Calculated properties

1. Si2Sb2TeSe5 (space group No. 1), under 3 GPa: r2SCAN+D3(BJ) longest Sb bond length in the first coordination shell 3.003 Å, volumetric strain -8.342 %
2. thallium(I) hexafluoroantimonate (TlSbF6) (space group No. 12), (001) in-plane biaxial strain of -1%: GGA-PBEsol longest Sb bond length in the first coordination shell 1.911 Å
3. Al4N2PSb (space group Pm), +1.5% uniaxial strain along [001]: GGA-PBEsol longest Sb bond length in the first coordination shell 2.643 Å, mean lateral strain ε_lat -0.440 %
4. Ga2Al2As3Sb (space group No. 35), uniaxially strained by +3% along [010]: HSE longest Sb bond length in the first coordination shell 2.628 Å, mean lateral strain ε_lat -0.704 %